Computed values

HISS run on interstitial H near the a-Al2O3/a-SiO2 interface, 4.7 Å into the amorphous SiO2 from interface 1, bonded to 1 O at charge +1, bonded to 1 Si at charge -1, Fermi level at the VBM of amorphous Al2O3, against H2 molecules (remark: one site in one model; the H stays a proton, with its electrons on the stack's own atoms; not converged with the cell's size; not checked against measurements) finished: formation energy of the 0 charge state = 1.75 eV
hybrid DFT (HSE06) run on an O vacancy in amorphous In-Al oxide (In:Al = 2:1), mean over 3 sites with 3 In around the O site, Fermi level at the conduction band minimum, against ½O2 (remark: a learned potential made the glass; not checked against measurements) finished: energy required to form the defect in charge state +2 = 2.81 eV